SiO2/Si(001) interface (model 3), Si dangling bond (backed by three Si, a centre of the Pb family) near the interface, 0.9 Å into the Si from interface 1, total charge 0, reaction: Si-H + H2O → Si-OH + H2 by RPBE + transition-state theory with a kT/h prefactor (remark: one path at one site in one model; the reactants have a lower arrangement; not checked against measurements) -> log10 of the forward rate constant (s⁻¹) from the ZPE-corrected barrier at 125 °C 0.9, log10 of the forward rate constant (s⁻¹) from the ZPE-corrected barrier at 400 °C 6.0